First-principles data

[r2SCAN] GaPdTeO6 (space group C2/c): rms displacement along one axis at 298 K (Pd) = 0.056 Å, rms displacement along one axis at 298 K (Ga) = 0.067 Å, rms displacement along one axis at 298 K (Te) = 0.055 Å, rms displacement along one axis at 298 K (O) = 0.073 Å
[r2SCAN and HSE06] Cr3Al2CoS8 (space group R3m): largest shear thickness coupling k2 = 1.9 %, largest clamped film e31f = 0.38 C/m², largest harvesting figure = 1.4 GPa